| crystal | space group | case | measured | functional | remark | conduction band minimum below the vacuum level [eV] |
|---|---|---|---|---|---|---|
| c-silicon | - | (001) surface plane, H-capped slab of thickness 12.2 Å | - | DFT (PBEsol) | - | 3.97 |
| CSi2 | Imma, No. 74 | (110) surface plane, d_slab = 6.4 Å | - | DFT (PBE) | - | 4.86 |
| ScVAs2Br2 | Pm, No. 6 | nanosheet, number of layers: 2 | - | PBE+D3(BJ) | doubtful | 4.42 |
| SnSiO4 | P21/c | (010) surface, 6.8 Å film | - | PBEsol+D3 | - | 5.83 |
| aluminum tantalate | P2/c, No. 13 | (001) surface plane, d_slab = 4.9 Å | - | DFT-LDA | - | 4.41 |
| titanium trichloride | - | nanosheet | - | DFT (PBE) | - | 5.13 |
| ordered Ge0.25Si0.75 | Imm2, No. 44 | (010) surface plane, H-capped slab of thickness 12.8 Å | - | rev-vdW-DF2 | - | 3.79 |
| ordered InSe0.5S0.5 | R3m, No. 160 | nanosheet, number of layers: 3 | - | PBE+D3 | doubtful | 5.06 |
| GaAl2P3 | P3m1 | (11-20) surface, 3.8 Å film | - | DFT (PBEsol) | - | 3.70 |
| BN | P-6m2 | sheet, 4 layers | BN (cubic, F-43m): electron affinity -0.3 eV | DFT-LDA | doubtful | 1.93 |
| arsenic triselenide | - | nanosheet | - | HSE06@PBE | - | 3.48 |
| lithium bismuthate | R-3c, No. 167 | (11-20) surface plane, d_slab = 8.1 Å | - | DFT (PBEsol) | - | 6.88 |